DFT results

At the ωB97X-D3(BJ) level, gaseous TeO3 (name: tellurium trioxide) shows a zero-point energy of 0.215 eV.
At the rev-vdW-DF2 level, MoO2Cl2 on Si-terminated Mo5Si3(110) shows a zero-point energy change on adsorption of 0.03 eV, a net Bader charge on the adsorbate of -2.59 e, a work function change on adsorption (one adsorbate per 1.01 nm²) of 0.18 eV and a highest harmonic wavenumber of the adsorbate of 653 cm-1.